Computed values

YPtZn (I4mm, tetragonal) by MACE-MPA-0 (machine-learned potential) => lowest optical phonon frequency at Γ (imaginary shown as negative) 82.16 cm-1
AgCuCl₂ (P3m1, trigonal) by DFT (PBE) => lowest optical phonon frequency at Γ (imaginary shown as negative) 28.12 cm-1
Ti₃CrN₄ (C2/m, monoclinic) by SevenNet-0 (machine-learned potential) => lowest optical phonon frequency at Γ (imaginary shown as negative) 81.82 cm-1
Bi₂Sb₂SeTe₅ (Pm, monoclinic) by DFT-LDA => lowest optical phonon frequency at Γ (imaginary shown as negative) 39.42 cm-1
InGaSeTe (R3m, rhombohedral) by PET-OMAD-S+D3(BJ) (machine-learned potential) => lowest optical phonon frequency at Γ (imaginary shown as negative) 12.89 cm-1
TaNbRu₂ (P4/mmm, tetragonal) by MACE-MPA-0 (machine-learned potential) => lowest optical phonon frequency at Γ (imaginary shown as negative) 74.58 cm-1
SnSiC₂ (P6₃mc, hexagonal) by PET-OMat-S (machine-learned potential) => lowest optical phonon frequency at Γ (imaginary shown as negative) 86.25 cm-1
La₂NiS₄ (I4/mmm, tetragonal) by MACE-MPA-0 (machine-learned potential) => lowest optical phonon frequency at Γ (imaginary shown as negative) 23.18 cm-1
V₂WGe₆ (C222, orthorhombic) by PET-OMAD-S (machine-learned potential) => lowest optical phonon frequency at Γ (imaginary shown as negative) 118.8 cm-1
Cd₅SSe₂Te₂ (R3m, rhombohedral) by DFT (PBE) => lowest optical phonon frequency at Γ (imaginary shown as negative) 22.23 cm-1
Hg₂Zn₃S₄Se (R3m, rhombohedral) by DFT (PBEsol) => lowest optical phonon frequency at Γ (imaginary shown as negative) 20.63 cm-1
Ti2ZrCN2 (P3m1) by PET-OMat-S (machine-learned potential) => lowest optical phonon frequency at Γ (imaginary shown as negative) 146.1 cm-1
HfZrTiN₃ (Imm2, orthorhombic) by PET-OMat-S (machine-learned potential) => lowest optical phonon frequency at Γ (imaginary shown as negative) 137.1 cm-1
Ni₃Al₄ (C2/m, monoclinic) by vdW-DF-cx => lowest optical phonon frequency at Γ (imaginary shown as negative) 123.2 cm-1
Sb₄Se₃Te₃ (Pm, monoclinic) by PET-OMat-S+D3(BJ) (machine-learned potential) => lowest optical phonon frequency at Γ (imaginary shown as negative) 13.98 cm-1
Zn5S4Te (I-4m2) by DFT-LDA => lowest optical phonon frequency at Γ (imaginary shown as negative) 43.22 cm-1